Calculated properties

HSE06+D3 predicts that ZrSe3 (P21/m) (+1.6% uniaxial strain along [001]) has a longest Zr–X distance (X = first-shell neighbor) of 2.870 Å and a mean lateral strain ε_lat of -0.198 %.